{"compound": "Pt3Al", "space_group": "P4/mbm", "system": "Ta substituting for Pt (site 3 of 3), 1 in 24", "method": "HISS", "DOS within ~0.4 eV of EF [states/eV per atom]": 0.302}
{"compound": "Sc4BBrCl4", "space_group": "C2/m", "system": "neutral antisite B on the Cl sublattice (B_Cl) (4-fold site), cell size N_atoms = 30", "method": "BEEF-vdW", "DOS within ~0.4 eV of EF [states/eV per atom]": 0.333}
{"compound": "Pd5CrP", "space_group": "P4/mmm", "system": "neutral native Cr interstitial (Cr_i), cell size N_atoms = 28", "method": "HISS", "DOS within ~0.4 eV of EF [states/eV per atom]": 0.228, "spin polarization near the Fermi level [%]": 32.42, "net spin magnetisation per cell [Bohr magnetons]": 19.43, "largest atomic spin magnetic moment [Bohr magnetons]": 3.607}
{"compound": "ZnPtSr2", "space_group": "Amm2", "method": "DFT-r2SCAN", "DOS within ~0.4 eV of EF [states/eV per atom]": 0.532}
{"compound": "Zn11Sr", "space_group": "I41/amd", "system": "substitutional Ga on the Zn site (Ga_Zn) (site 3 of 3), site fraction 1/22", "method": "DFT-PBEsol", "DOS within ~0.4 eV of EF [states/eV per atom]": 0.215}
{"compound": "AlV2C MAX phase", "space_group": "P63/mmc", "system": "substitutional Y on the vanadium site (Y_V), site fraction 1/16", "method": "DFT-HSE06", "DOS within ~0.4 eV of EF [states/eV per atom]": 0.382}
{"compound": "Pt2YbB", "space_group": "P6222", "method": "DFT-HSE06", "DOS within ~0.4 eV of EF [states/eV per atom]": 0.731}
{"compound": "InBa5Si2", "space_group": "I4/mcm", "system": "neutral Si vacancy (V_Si), cell size N_atoms = 32", "method": "DFT-r2SCAN", "DOS within ~0.4 eV of EF [states/eV per atom]": 0.761}